First-principles data

amorphous In-Ga oxide (In:Ga = 1:5), Ga atom (bonded to 4 O; 3.67 Å from the defect) at an O vacancy (charge 0; the missing O was bonded to 1 In and 2 Ga; nearest metals In at 1.4 Å, Ga at 1.5 Å, Ga at 2.5 Å, In at 3.4 Å and Ga at 3.6 Å) by DFT (r2SCAN) (remark: such values missed their lab check; a learned potential made the glass) => C_Q(⁷¹Ga) -17.3 MHz, η (EFG) 0.44
gallium zinc oxide (amorphous, 2 Ga per 1 Zn), Ga atom (neighbours O at 1.82, 1.83 and 1.94 Å; H at 1.60 Å; nearest metal Zn at 2.79 Å; 1.6 Å from the defect) at an O vacancy holding two H (charge 0; as two H on metals; the missing O was bonded to 2 Ga and 2 Zn; nearest metals Ga at 2.2 Å, Ga at 2.4 Å, Zn at 2.5 Å, Zn at 2.6 Å and Ga at 3.6 Å) by DFT (r2SCAN) (remark: such values missed their lab check; a learned potential made the glass) => C_Q(⁷¹Ga) 26.2 MHz, η (EFG) 0.44